DFT results

According to AMSET without the carriers' screening of phonons (r2SCAN's bands fitted to HSE06's, with spin-orbit coupling), β-LiGaO₂ has a ratio of POP to total scattering rate for holes in the pristine crystal at T = 600 K of 85 %, an AMSET p-type PF_best/PF_worst at 600 K and the optimal doping for the best axis of 1.3, a (S²σ)_max for hole doping along the highest-PF axis (AMSET, T = 600 K) of 3.9 μW/(cm K²), an electrical conductivity σ computed with AMSET for 10¹⁹ cm⁻³ hole doping at 600 K of 2 S/cm and a hole mobility at p = 10¹⁹ cm⁻³ and 600 K (AMSET) of 1 cm2/V·s.
At the AMSET without the carriers' screening of phonons (r2SCAN's bands fitted to HSE06's, with spin-orbit coupling) level, Ag₂CdGeS₄ (Pna2₁, No. 33) shows a ratio of POP to total scattering rate for holes in the pristine crystal at T = 600 K of 91 %, an AMSET p-type PF_best/PF_worst at 600 K and the optimal doping for the best axis of 1.4, a (S²σ)_max for hole doping along the highest-PF axis (AMSET, T = 600 K) of 4.8 μW/(cm K²), an electrical conductivity σ computed with AMSET for 10¹⁹ cm⁻³ hole doping at 600 K of 4 S/cm and a hole mobility at p = 10¹⁹ cm⁻³ and 600 K (AMSET) of 3 cm2/V·s.
At the AMSET without the carriers' screening of phonons (r2SCAN's bands fitted to HSE06's, with spin-orbit coupling) level, CsGaS2-mC16 (C2/c) shows a ratio of POP to total scattering rate for holes in the pristine crystal at T = 600 K of 97 %, an AMSET p-type PF_best/PF_worst at 600 K and the optimal doping for the best axis of 1.1, a (S²σ)_max for hole doping along the highest-PF axis (AMSET, T = 600 K) of 2.0 μW/(cm K²), an electrical conductivity σ computed with AMSET for 10¹⁹ cm⁻³ hole doping at 600 K of 1 S/cm and a hole mobility at p = 10¹⁹ cm⁻³ and 600 K (AMSET) of 0.0 cm2/V·s.
At the AMSET without the carriers' screening of phonons (r2SCAN's bands fitted to HSE06's, with spin-orbit coupling) level, ZnSbO2Cl (P21/m) shows a ratio of POP to total scattering rate for holes in the pristine crystal at T = 600 K of 99 %, an AMSET p-type PF_best/PF_worst at 600 K and the optimal doping for the best axis of 4.1, a (S²σ)_max for hole doping along the highest-PF axis (AMSET, T = 600 K) of 2.5 μW/(cm K²), an electrical conductivity σ computed with AMSET for 10¹⁹ cm⁻³ hole doping at 600 K of 4 S/cm and a hole mobility at p = 10¹⁹ cm⁻³ and 600 K (AMSET) of 2 cm2/V·s.
At the AMSET without the carriers' screening of phonons (r2SCAN's bands fitted to HSE06's, with spin-orbit coupling) level, MgCN₂ (R3̄m, No. 166) shows a ratio of POP to total scattering rate for holes in the pristine crystal at T = 600 K of 97 %, an AMSET p-type PF_best/PF_worst at 600 K and the optimal doping for the best axis of 1.2, a (S²σ)_max for hole doping along the highest-PF axis (AMSET, T = 600 K) of 5.1 μW/(cm K²), an electrical conductivity σ computed with AMSET for 10¹⁹ cm⁻³ hole doping at 600 K of 3 S/cm and a hole mobility at p = 10¹⁹ cm⁻³ and 600 K (AMSET) of 2 cm2/V·s.
According to AMSET without the carriers' screening of phonons (r2SCAN's bands fitted to HSE06's, with spin-orbit coupling), Ga2Te2S (Cc) has a ratio of POP to total scattering rate for holes in the pristine crystal at T = 600 K of 94 %, an AMSET p-type PF_best/PF_worst at 600 K and the optimal doping for the best axis of 1.6, a (S²σ)_max for hole doping along the highest-PF axis (AMSET, T = 600 K) of 11.4 μW/(cm K²), an electrical conductivity σ computed with AMSET for 10¹⁹ cm⁻³ hole doping at 600 K of 21 S/cm and a hole mobility at p = 10¹⁹ cm⁻³ and 600 K (AMSET) of 13 cm2/V·s.
At the AMSET without the carriers' screening of phonons (r2SCAN's bands fitted to HSE06's, with spin-orbit coupling) level, Bi₂Si₃O₉ (P6₃/m, No. 176) shows a ratio of POP to total scattering rate for holes in the pristine crystal at T = 600 K of 98 %, an AMSET p-type PF_best/PF_worst at 600 K and the optimal doping for the best axis of 4.4, a (S²σ)_max for hole doping along the highest-PF axis (AMSET, T = 600 K) of 3.9 μW/(cm K²), an electrical conductivity σ computed with AMSET for 10¹⁹ cm⁻³ hole doping at 600 K of 2 S/cm and a hole mobility at p = 10¹⁹ cm⁻³ and 600 K (AMSET) of 1 cm2/V·s.
At the AMSET without the carriers' screening of phonons (r2SCAN's bands fitted to HSE06's, with spin-orbit coupling) level, AcAs (Fm3̄m, No. 225) shows a ratio of POP to total scattering rate for holes in the pristine crystal at T = 600 K of 96 %, an AMSET p-type PF_best/PF_worst at 600 K and the optimal doping for the best axis of 1.0, a (S²σ)_max for hole doping along the highest-PF axis (AMSET, T = 600 K) of 26.5 μW/(cm K²), an electrical conductivity σ computed with AMSET for 10¹⁹ cm⁻³ hole doping at 600 K of 67 S/cm and a hole mobility at p = 10¹⁹ cm⁻³ and 600 K (AMSET) of 37 cm2/V·s.
According to AMSET without the carriers' screening of phonons (r2SCAN's bands fitted to HSE06's, with spin-orbit coupling), MgHgTe₂ (R3m, No. 160) has a ratio of POP to total scattering rate for holes in the pristine crystal at T = 600 K of 95 %, an AMSET p-type PF_best/PF_worst at 600 K and the optimal doping for the best axis of 2.0, a (S²σ)_max for hole doping along the highest-PF axis (AMSET, T = 600 K) of 10.1 μW/(cm K²), an electrical conductivity σ computed with AMSET for 10¹⁹ cm⁻³ hole doping at 600 K of 31 S/cm and a hole mobility at p = 10¹⁹ cm⁻³ and 600 K (AMSET) of 19 cm2/V·s.
At the AMSET without the carriers' screening of phonons (r2SCAN's bands fitted to HSE06's, with spin-orbit coupling) level, Pb₃CdSe₄ (R3̄m, No. 166) shows a ratio of POP to total scattering rate for holes in the pristine crystal at T = 600 K of 98 %, an AMSET p-type PF_best/PF_worst at 600 K and the optimal doping for the best axis of 1.6, a (S²σ)_max for hole doping along the highest-PF axis (AMSET, T = 600 K) of 3.9 μW/(cm K²), an electrical conductivity σ computed with AMSET for 10¹⁹ cm⁻³ hole doping at 600 K of 88 S/cm and a hole mobility at p = 10¹⁹ cm⁻³ and 600 K (AMSET) of 55 cm2/V·s.
At the AMSET without the carriers' screening of phonons (r2SCAN's bands fitted to HSE06's, with spin-orbit coupling) level, ZnIn2S4 (R3m) shows a ratio of POP to total scattering rate for holes in the pristine crystal at T = 600 K of 84 %, an AMSET p-type PF_best/PF_worst at 600 K and the optimal doping for the best axis of 153.4, a (S²σ)_max for hole doping along the highest-PF axis (AMSET, T = 600 K) of 12.3 μW/(cm K²), an electrical conductivity σ computed with AMSET for 10¹⁹ cm⁻³ hole doping at 600 K of 12 S/cm and a hole mobility at p = 10¹⁹ cm⁻³ and 600 K (AMSET) of 8 cm2/V·s.
At the AMSET without the carriers' screening of phonons (r2SCAN's bands fitted to HSE06's, with spin-orbit coupling) level, LiGaSe2 (Pna21) shows a ratio of POP to total scattering rate for holes in the pristine crystal at T = 600 K of 96 %, an AMSET p-type PF_best/PF_worst at 600 K and the optimal doping for the best axis of 1.5, a (S²σ)_max for hole doping along the highest-PF axis (AMSET, T = 600 K) of 5.4 μW/(cm K²), an electrical conductivity σ computed with AMSET for 10¹⁹ cm⁻³ hole doping at 600 K of 10 S/cm and a hole mobility at p = 10¹⁹ cm⁻³ and 600 K (AMSET) of 6 cm2/V·s.
At the AMSET without the carriers' screening of phonons (r2SCAN's bands fitted to HSE06's, with spin-orbit coupling) level, CuAlSeS (I212121) shows a ratio of POP to total scattering rate for holes in the pristine crystal at T = 600 K of 98 %, an AMSET p-type PF_best/PF_worst at 600 K and the optimal doping for the best axis of 1.4, a (S²σ)_max for hole doping along the highest-PF axis (AMSET, T = 600 K) of 22.2 μW/(cm K²), an electrical conductivity σ computed with AMSET for 10¹⁹ cm⁻³ hole doping at 600 K of 11 S/cm and a hole mobility at p = 10¹⁹ cm⁻³ and 600 K (AMSET) of 7 cm2/V·s.
According to AMSET without the carriers' screening of phonons (r2SCAN's bands fitted to HSE06's, with spin-orbit coupling), Cu₂ZnSiS₄ (Pmn2₁, No. 31) has a ratio of POP to total scattering rate for holes in the pristine crystal at T = 600 K of 97 %, an AMSET p-type PF_best/PF_worst at 600 K and the optimal doping for the best axis of 3.0, a (S²σ)_max for hole doping along the highest-PF axis (AMSET, T = 600 K) of 13.6 μW/(cm K²), an electrical conductivity σ computed with AMSET for 10¹⁹ cm⁻³ hole doping at 600 K of 13 S/cm and a hole mobility at p = 10¹⁹ cm⁻³ and 600 K (AMSET) of 8 cm2/V·s.
At the AMSET without the carriers' screening of phonons (r2SCAN's bands fitted to HSE06's, with spin-orbit coupling) level, skutterudite Sn3Ir2S3 (R-3) shows a ratio of POP to total scattering rate for holes in the pristine crystal at T = 600 K of 99 %, an AMSET p-type PF_best/PF_worst at 600 K and the optimal doping for the best axis of 1.2, a (S²σ)_max for hole doping along the highest-PF axis (AMSET, T = 600 K) of 8.8 μW/(cm K²), an electrical conductivity σ computed with AMSET for 10¹⁹ cm⁻³ hole doping at 600 K of 181 S/cm and a hole mobility at p = 10¹⁹ cm⁻³ and 600 K (AMSET) of 113 cm2/V·s.
According to AMSET without the carriers' screening of phonons (r2SCAN's bands fitted to HSE06's, with spin-orbit coupling), Cu2InGaTe4 (I-4) has a ratio of POP to total scattering rate for holes in the pristine crystal at T = 600 K of 90 %, an AMSET p-type PF_best/PF_worst at 600 K and the optimal doping for the best axis of 1.0, a (S²σ)_max for hole doping along the highest-PF axis (AMSET, T = 600 K) of 27.3 μW/(cm K²), an electrical conductivity σ computed with AMSET for 10¹⁹ cm⁻³ hole doping at 600 K of 111 S/cm and a hole mobility at p = 10¹⁹ cm⁻³ and 600 K (AMSET) of 70 cm2/V·s.
At the AMSET without the carriers' screening of phonons (r2SCAN's bands fitted to HSE06's, with spin-orbit coupling) level, La₂OSe₂ (P2₁/c, No. 14) shows a ratio of POP to total scattering rate for holes in the pristine crystal at T = 600 K of 96 %, an AMSET p-type PF_best/PF_worst at 600 K and the optimal doping for the best axis of 11.8, a (S²σ)_max for hole doping along the highest-PF axis (AMSET, T = 600 K) of 4.9 μW/(cm K²), an electrical conductivity σ computed with AMSET for 10¹⁹ cm⁻³ hole doping at 600 K of 4 S/cm and a hole mobility at p = 10¹⁹ cm⁻³ and 600 K (AMSET) of 2 cm2/V·s.
According to AMSET without the carriers' screening of phonons (r2SCAN's bands fitted to HSE06's, with spin-orbit coupling), InGeTe₃ (P3̄1m, No. 162) has a ratio of POP to total scattering rate for holes in the pristine crystal at T = 600 K of 94 %, an AMSET p-type PF_best/PF_worst at 600 K and the optimal doping for the best axis of 1.6, a (S²σ)_max for hole doping along the highest-PF axis (AMSET, T = 600 K) of 22.0 μW/(cm K²), an electrical conductivity σ computed with AMSET for 10¹⁹ cm⁻³ hole doping at 600 K of 78 S/cm and a hole mobility at p = 10¹⁹ cm⁻³ and 600 K (AMSET) of 49 cm2/V·s.
According to AMSET without the carriers' screening of phonons (r2SCAN's bands fitted to HSE06's, with spin-orbit coupling), K₃AsSe₃ (P2₁3, No. 198) has a ratio of POP to total scattering rate for holes in the pristine crystal at T = 600 K of 97 %, an AMSET p-type PF_best/PF_worst at 600 K and the optimal doping for the best axis of 1.0, a (S²σ)_max for hole doping along the highest-PF axis (AMSET, T = 600 K) of 0.3 μW/(cm K²), an electrical conductivity σ computed with AMSET for 10¹⁹ cm⁻³ hole doping at 600 K of 0.00 S/cm and a hole mobility at p = 10¹⁹ cm⁻³ and 600 K (AMSET) of 0.0 cm2/V·s.
According to AMSET without the carriers' screening of phonons (r2SCAN's bands fitted to HSE06's, with spin-orbit coupling), Cu₂InAlSeS₃ (P1, No. 1) has a ratio of POP to total scattering rate for holes in the pristine crystal at T = 600 K of 95 %, an AMSET p-type PF_best/PF_worst at 600 K and the optimal doping for the best axis of 1.1, a (S²σ)_max for hole doping along the highest-PF axis (AMSET, T = 600 K) of 21.0 μW/(cm K²), an electrical conductivity σ computed with AMSET for 10¹⁹ cm⁻³ hole doping at 600 K of 14 S/cm and a hole mobility at p = 10¹⁹ cm⁻³ and 600 K (AMSET) of 8 cm2/V·s.
At the AMSET without the carriers' screening of phonons (r2SCAN's bands fitted to HSE06's, without spin-orbit coupling) level, Zn₂Si₂SbAs₃ (C2, No. 5) (temperature: 600, bands: hse06, carriers: holes, doping: 19) shows a ratio of POP to total scattering rate for holes in the pristine crystal at T = 600 K of 83 %, a 1/τ_POP (holes, pure crystal, 600 K) of 24.5 per ps, an electrical conductivity σ computed with AMSET for 10¹⁹ cm⁻³ hole doping at 600 K of 141 S/cm and a thermoelectric power from AMSET for 10¹⁹ holes/cm³ at 600 K of 399 μV K⁻¹.
At the AMSET without the carriers' screening of phonons (r2SCAN's bands fitted to HSE06's, with spin-orbit coupling) level, CuGa₃P₂Se₂ (Fmm2, No. 42) (temperature: 600, bands: hse06, carriers: holes, doping: 19) shows a ratio of POP to total scattering rate for holes in the pristine crystal at T = 600 K of 87 %, a 1/τ_POP (holes, pure crystal, 600 K) of 63.0 per ps and a thermoelectric power from AMSET for 10¹⁹ holes/cm³ at 600 K of 377 μV K⁻¹.
According to AMSET without the carriers' screening of phonons (r2SCAN's bands fitted to HSE06's, with spin-orbit coupling), perovskite CaZrS₃ (Pnma, No. 62) has a ratio of POP to total scattering rate for holes in the pristine crystal at T = 600 K of 99 %, an AMSET p-type PF_best/PF_worst at 600 K and the optimal doping for the best axis of 2.3, a (S²σ)_max for hole doping along the highest-PF axis (AMSET, T = 600 K) of 6.1 μW/(cm K²), an electrical conductivity σ computed with AMSET for 10¹⁹ cm⁻³ hole doping at 600 K of 16 S/cm and a hole mobility at p = 10¹⁹ cm⁻³ and 600 K (AMSET) of 10 cm2/V·s.
At the AMSET without the carriers' screening of phonons (r2SCAN's bands fitted to HSE06's, with spin-orbit coupling) level, Ba₃Sn₂P₄ (P2₁/c, No. 14) shows a ratio of POP to total scattering rate for holes in the pristine crystal at T = 600 K of 96 %, an AMSET p-type PF_best/PF_worst at 600 K and the optimal doping for the best axis of 3.6, a (S²σ)_max for hole doping along the highest-PF axis (AMSET, T = 600 K) of 5.1 μW/(cm K²), an electrical conductivity σ computed with AMSET for 10¹⁹ cm⁻³ hole doping at 600 K of 3 S/cm and a hole mobility at p = 10¹⁹ cm⁻³ and 600 K (AMSET) of 2 cm2/V·s.
At the AMSET without the carriers' screening of phonons (r2SCAN's bands fitted to HSE06's, with spin-orbit coupling) level, stannite Cu2CdSiTe4 (I-42m) shows a ratio of POP to total scattering rate for holes in the pristine crystal at T = 600 K of 91 %, an AMSET p-type PF_best/PF_worst at 600 K and the optimal doping for the best axis of 1.1, a (S²σ)_max for hole doping along the highest-PF axis (AMSET, T = 600 K) of 25.0 μW/(cm K²), an electrical conductivity σ computed with AMSET for 10¹⁹ cm⁻³ hole doping at 600 K of 96 S/cm and a hole mobility at p = 10¹⁹ cm⁻³ and 600 K (AMSET) of 60 cm2/V·s.
According to AMSET without the carriers' screening of phonons (r2SCAN's bands fitted to HSE06's, with spin-orbit coupling), CuHg₂AlS₄ (I4̄, No. 82) has a ratio of POP to total scattering rate for holes in the pristine crystal at T = 600 K of 97 %, an AMSET p-type PF_best/PF_worst at 600 K and the optimal doping for the best axis of 1.1, a (S²σ)_max for hole doping along the highest-PF axis (AMSET, T = 600 K) of 12.3 μW/(cm K²), an electrical conductivity σ computed with AMSET for 10¹⁹ cm⁻³ hole doping at 600 K of 7 S/cm and a hole mobility at p = 10¹⁹ cm⁻³ and 600 K (AMSET) of 4 cm2/V·s.
According to AMSET without the carriers' screening of phonons (r2SCAN's bands fitted to HSE06's, with spin-orbit coupling), Mg(OH)F (Pnma, No. 62) has a ratio of POP to total scattering rate for holes in the pristine crystal at T = 600 K of 96 %, an AMSET p-type PF_best/PF_worst at 600 K and the optimal doping for the best axis of 486.1, a (S²σ)_max for hole doping along the highest-PF axis (AMSET, T = 600 K) of 4.5 μW/(cm K²), an electrical conductivity σ computed with AMSET for 10¹⁹ cm⁻³ hole doping at 600 K of 1 S/cm and a hole mobility at p = 10¹⁹ cm⁻³ and 600 K (AMSET) of 1 cm2/V·s.
According to AMSET without the carriers' screening of phonons (r2SCAN's bands fitted to HSE06's, with spin-orbit coupling), MgZnTeSe (R3m) has a ratio of POP to total scattering rate for holes in the pristine crystal at T = 600 K of 93 %, an AMSET p-type PF_best/PF_worst at 600 K and the optimal doping for the best axis of 43.4, a (S²σ)_max for hole doping along the highest-PF axis (AMSET, T = 600 K) of 8.2 μW/(cm K²), an electrical conductivity σ computed with AMSET for 10¹⁹ cm⁻³ hole doping at 600 K of 34 S/cm and a hole mobility at p = 10¹⁹ cm⁻³ and 600 K (AMSET) of 21 cm2/V·s.
According to AMSET without the carriers' screening of phonons (r2SCAN's bands fitted to HSE06's, with spin-orbit coupling), LiInTeS (I2₁2₁2₁, No. 24) has a ratio of POP to total scattering rate for holes in the pristine crystal at T = 600 K of 94 %, an AMSET p-type PF_best/PF_worst at 600 K and the optimal doping for the best axis of 9.3, a (S²σ)_max for hole doping along the highest-PF axis (AMSET, T = 600 K) of 15.6 μW/(cm K²), an electrical conductivity σ computed with AMSET for 10¹⁹ cm⁻³ hole doping at 600 K of 13 S/cm and a hole mobility at p = 10¹⁹ cm⁻³ and 600 K (AMSET) of 8 cm2/V·s.
According to AMSET without the carriers' screening of phonons (r2SCAN's bands fitted to HSE06's, with spin-orbit coupling), Rb₂Sn₂O₃ (R3̄m, No. 166) has a ratio of POP to total scattering rate for holes in the pristine crystal at T = 600 K of 100 %, an AMSET p-type PF_best/PF_worst at 600 K and the optimal doping for the best axis of 1.3, a (S²σ)_max for hole doping along the highest-PF axis (AMSET, T = 600 K) of 2.1 μW/(cm K²), an electrical conductivity σ computed with AMSET for 10¹⁹ cm⁻³ hole doping at 600 K of 35 S/cm and a hole mobility at p = 10¹⁹ cm⁻³ and 600 K (AMSET) of 22 cm2/V·s.
At the AMSET without the carriers' screening of phonons (r2SCAN's bands fitted to HSE06's, with spin-orbit coupling) level, NaZn2InTe4 (I-42m) shows a ratio of POP to total scattering rate for holes in the pristine crystal at T = 600 K of 96 %, an AMSET p-type PF_best/PF_worst at 600 K and the optimal doping for the best axis of 1.0, a (S²σ)_max for hole doping along the highest-PF axis (AMSET, T = 600 K) of 9.8 μW/(cm K²), an electrical conductivity σ computed with AMSET for 10¹⁹ cm⁻³ hole doping at 600 K of 21 S/cm and a hole mobility at p = 10¹⁹ cm⁻³ and 600 K (AMSET) of 13 cm2/V·s.
At the AMSET without the carriers' screening of phonons (r2SCAN's bands fitted to HSE06's, with spin-orbit coupling) level, Ca3Ga2P4 (C2/c) shows a ratio of POP to total scattering rate for holes in the pristine crystal at T = 600 K of 99 %, an AMSET p-type PF_best/PF_worst at 600 K and the optimal doping for the best axis of 2.1, a (S²σ)_max for hole doping along the highest-PF axis (AMSET, T = 600 K) of 5.8 μW/(cm K²), an electrical conductivity σ computed with AMSET for 10¹⁹ cm⁻³ hole doping at 600 K of 42 S/cm and a hole mobility at p = 10¹⁹ cm⁻³ and 600 K (AMSET) of 26 cm2/V·s.